Computed values

Formula & Space group & System & Functional & Remark & Result & observed \\
\hline
LiAg₂Si & Fm3̄m & - & AM05 & - & lowest zone-centre optic mode frequency (negative when imaginary) 106.6 1/cm & - \\
MgCd₂HgSe₄ & Amm2 & - & LDA & - & atomic volume 27.3 Å^3/atom & - \\
SnGe₄C & I4̄m2 & at 2 GPa & HSE06 & - & electronic density of states near the Fermi level (within about 0.2 eV) 0.076 states/eV per atom & - \\
Li7TaO6 & R3 & +2.4% uniaxial strain along [0001], other dimensions held & GW (G0W0@PBE) & - & computed bandgap 6.64 eV & - \\
TaN & P-62m & - & HSEsol & - & computed bandgap 0.00 eV & band gap 0 eV (ε, hexagonal, a metal, no gap) \\
WSb₂ & I4/mcm & - & PBEsol & - & electronic density of states near the Fermi level (within about 0.4 eV) 0.631 states/eV per atom; highest zone-center phonon frequency of the computed cell 189.9 1/cm & - \\
BeCdSSe & Pmm2 & - & LDA (VWN) & - & effective mass of electrons 0.17 m0 & - \\
K₃RbF₄ & Cmmm & - & PBEsol & - & elastic-constant Debye temperature TD 294.4 K & - \\
Ca₄BiS₂I & I4/mmm & - & HISS+SOC & - & atomic volume 28.8 Å^3/atom & - \\
Mo₂Ag₂Cu & I4mm & +2.4% axial strain in the [001] direction & r2SCAN & - & unit-cell edge length a 2.645 angstrom; c-axis lattice parameter 21.96 angstrom; volumetric mass density 10.19 g/cm3; average nearest-neighbor distance ⟨dNN⟩ 2.645 angstrom; shortest bond length from Cu to its first coordination sphere 2.645 angstrom; distance from Cu to its farthest first-shell neighbor 2.776 angstrom & - \\
PtMg₂ & Fm3̄m & - & WC & - & computed bandgap 0.00 eV & - \\
Cd₃Zn₂Se₄Te & Cm & at 6 GPa & Stillinger-Weber (force field) & - & atomic volume 24.5 Å^3/atom & - \\
MgHgTe₂ & P4̄m2 & (001)-plane biaxial strain: +1% & PET-OMat-S+D3(BJ) (machine-learned potential) & - & atomic volume 34.2 Å^3/atom & - \\
CdSiN₂ & I4̄m2 & in the CdCN₂ lattice & HSE06 & doubtful & computed min. direct gap 1.107 eV & - \\
Zr2SSe3 & Pm & - & r2SCAN & - & computed bandgap 0.69 eV & - \\
tetragonal Ag₂CdI₄ & I4̄2m & - & BEEF-vdW & - & lowest zone-centre optic mode frequency (negative when imaginary) 28.19 1/cm & - \\